First-principles data

With LDA on r2SCAN+rVV10 geometries, we obtain for a vacuum-separated HfO2 (110) slab containing 8 cation layers and constructed from the monoclinic structure (space group P21/c) (with 1 H2O taken up on each face per 38 Å² cell) (remark: not checked against measurements; sensitive to the arrangement of H) a magnitude of the vacuum-level step across the film of 0.00 eV.
Calculations on a free-standing (001) film of 6 cation layers cut from tetragonal (P42/nmc) ZrO2 (indexed on a 3.6 × 3.6 × 5.2 Å cell, with 1 H2O taken up on each face per 26 Å² cell) with HSE06 on r2SCAN+rVV10 geometries (remark: not checked against measurements; the film left that phase as it relaxed, and what it became depends on the search; sensitive to the arrangement of H) yield a magnitude of the vacuum-level step across the film of 0.00 eV.